Computed values

Pd substituted for one Ti atom 4.2 Å below the TiN(100) surface
functional: rev-vdW-DF2
height of Pd above the clean surface's top atoms: -4.47 Å
displacement of Pd from the lattice site: 0.23 Å
distance from Pd to the nearest N: 2.08 Å
distance from Pd to the nearest Ti: 2.83 Å
Bader charge of Pd: 0.37 e
largest displacement of a host atom: 0.25 Å